When O vacancy near the amorphous HfO2/amorphous In2O3 interface (2.0 Å deep in the a-HfO2 layer measured from interface 1, bonded to 3 Hf and 1 In) is calculated with HSE06 hybrid DFT (remark: one site in one model; one charge is only metastable; a lower state of another sort isn't counted; not converged with the cell's size; a lower structure may be missing; this method missed its lab check), the E(+2/0) − EV, with EV of amorphous In2O3 is 3.18 eV, the depth of the (+2/0) defect level below the conduction band edge of amorphous In2O3 is -1.14 eV, the E(+2/0) − EV, with EV of amorphous HfO2 is 3.46 eV and the depth of the (+2/0) defect level below the conduction band edge of amorphous HfO2 is 2.09 eV.